Q: What does GGA-PBEsol give for monoclinic Sr5Re5Si6 (No. 8)?
A: The mean distance from the Re site to its first shell of neighbours is 2.619 Å.